{"formula": "Pb4S2SeTe", "sg": "R-3m", "case": "(10-10) surface, 3.7 Å film", "xc": "HSE12", "ionization potential [eV]": 4.8}
{"formula": "Au1 Br3 K1", "case": "(100) surface slab, around 11 Å in thickness, indices relative to the ordered structure's axes, outermost Br exchanged for Cl", "xc": "HSE", "ionization potential [eV]": 5.8}
{"formula": "trigonal Cd1 S2 Te2 Zn3 (112̄0)", "sg": "P3m1", "case": "4.1 Å thick film", "xc": "HSE", "ionization potential [eV]": 6.3}
{"formula": "Mg2 O3 Zn1", "case": "(001) surface slab, approximately 13 Å thick, {100} in cubic notation", "xc": "HSE12s", "ionization potential [eV]": 5.9}
{"formula": "SrTiF6", "sg": "Fm-3m", "case": "(110) surface, 9.1 Å film", "xc": "GGA-PBEsol", "ionization potential [eV]": 7.9}
{"formula": "triclinic I4 In1 Li1 O12", "sg": "P1̄", "case": "2D sheet, number of layers: 1", "xc": "optB88-vdW", "ionization potential [eV]": 7.2}
{"formula": "Y2NiF8", "sg": "C2/m", "case": "(110) surface, 11.0 Å film", "xc": "HSE", "ionization potential [eV]": 7.8}
{"formula": "orthorhombic Al5 As1 P1 Sb3 (010)", "sg": "Imm2", "case": "4.2 Å thick film", "xc": "r²SCAN", "ionization potential [eV]": 5.1}
{"formula": "S3 Sr1", "case": "(100) surface slab, thickness ≈ 13 Å", "xc": "r²SCAN", "ionization potential [eV]": 5.5}
{"formula": "trigonal As2 K3 Na2 Rb1 (112̄0)", "sg": "P3m1", "case": "13.3 Å thick film", "xc": "GGA-PBEsol", "ionization potential [eV]": 2.8}
{"formula": "tetragonal Li2 O1 (001)", "sg": "P4₂/mnm", "case": "10.7 Å thick film", "xc": "r²SCAN", "ionization potential [eV]": 5.0}
{"formula": "orthorhombic Al1 In3 N5 Sc1 (100)", "sg": "Imm2", "case": "6.9 Å thick film", "xc": "HSE03", "ionization potential [eV]": 5.3}
{"formula": "monoclinic Cd5 Mg1 Te6 (010)", "sg": "Cm", "case": "20.6 Å thick film", "xc": "r²SCAN+D3(BJ)-ATM", "ionization potential [eV]": 5.7}
{"formula": "triclinic Au1 S2 Sb1 (010)", "sg": "P1̄", "case": "11.6 Å thick film", "xc": "r²SCAN", "ionization potential [eV]": 5.5}
{"formula": "monoclinic S2 Se4 Sn2 Zr1", "sg": "Cm", "case": "2D sheet, layer count 2", "xc": "HSE06+D3", "remark": "doubtful", "ionization potential [eV]": 6.6}
{"formula": "orthorhombic Rb1 Sb1 (001)", "sg": "P2₁2₁2₁", "case": "12.7 Å thick film", "xc": "vdW-DF-cx", "ionization potential [eV]": 1.8}
{"formula": "monoclinic Cd1 I4 V1", "sg": "C2/m", "case": "2D sheet, layer count 2", "xc": "DFT-LDA", "ionization potential [eV]": 4.8}
{"formula": "monoclinic Na2 O3 U1 (010)", "sg": "C2/m", "case": "10.2 Å thick film", "xc": "r²SCAN", "ionization potential [eV]": 2.2}
{"formula": "orthorhombic Al1 Ga2 N2 P1 (100)", "sg": "Imm2", "case": "6.8 Å thick film", "xc": "HSE", "ionization potential [eV]": 6.1}
{"formula": "monoclinic Cu1 F4 Pb1 (010)", "sg": "C2/m", "case": "11.5 Å thick film", "xc": "GGA-PBEsol", "remark": "doubtful: the cells may differ in a second way, such as a distortion that only some of them made, so their differences needn't come from the stated change", "ionization potential [eV]": 6.9}
{"formula": "Pb1 Te2 Zn1", "case": "2D sheet", "xc": "PBEsol+D3", "remark": "doubtful", "ionization potential [eV]": 5.6}
{"formula": "layered LiRhO₂ (112̄0)", "sg": "R3̄m", "case": "9.1 Å thick film", "xc": "HSE", "ionization potential [eV]": 5.0}
{"formula": "orthorhombic ordered Ge₀.₂₅Si₀.₇₅ (100)", "sg": "Pmmn", "case": "hydrogen-terminated film, 11.7 Å thick", "xc": "r²SCAN", "ionization potential [eV]": 4.7}
{"formula": "monoclinic Ca2 O8 Zr3 (100)", "sg": "C2/m", "case": "5.2 Å thick film", "xc": "DFT-LDA", "ionization potential [eV]": 4.3}
{"formula": "orthorhombic ordered AlP₀.₅Sb₀.₅ (010)", "sg": "Pmc2₁", "case": "14.2 Å thick film", "xc": "GGA-PBEsol", "ionization potential [eV]": 4.7}
{"formula": "tetragonal N2 Na1 Ta1 (110)", "sg": "I4̄2d", "case": "7.5 Å thick film", "xc": "DFT-LDA", "ionization potential [eV]": 4.2}
{"formula": "trigonal O2 Sn1", "sg": "P3̄m1", "case": "2D sheet, layer count 3", "xc": "optB88-vdW", "ionization potential [eV]": 8.3, "observed": "O2 Sn1 (P42/mnm): ionisation energy = 7.9 eV"}
{"formula": "rhombohedral ordered Hf₀.₂₅Zr₀.₇₅S₂", "sg": "R3̄m", "case": "2D sheet, layer count 2", "xc": "rev-vdW-DF2", "ionization potential [eV]": 6.6}
{"formula": "La2FeSnO6", "sg": "R-3", "case": "(11-20) surface, 5.8 Å film", "xc": "r²SCAN+rVV10", "remark": "not the ground state", "ionization potential [eV]": 4.6}
{"formula": "GaAlPSb", "sg": "Cm", "case": "(010) surface, 10.2 Å film", "xc": "r²SCAN+rVV10", "ionization potential [eV]": 5.0}
{"formula": "tetragonal As1 Ca1 Li1 (001)", "sg": "P4/nmm", "case": "13.7 Å thick film", "xc": "LAK", "ionization potential [eV]": 2.8}
{"formula": "orthorhombic Cd1 Hg4 S1 Te4 (100)", "sg": "Imm2", "case": "4.5 Å thick film", "xc": "GAM", "ionization potential [eV]": 5.1}